Computed values

According to rev-vdW-DF2, Ru(Me-amd)2(CO)2 adsorbed on Ru(10-15) precovered with 5.9 Al per nm² (1.69 nm² cell, Me-amd: N,N'-dimethylacetamidinate) (remark: this method missed its lab check on clean surfaces; an adsorbed state may be short-lived; the clean surface was searched harder than the layer; it binds differently on the clean surface) has a change in E_ads with respect to the pristine surface (positive = less strongly bound) of 1.51 eV.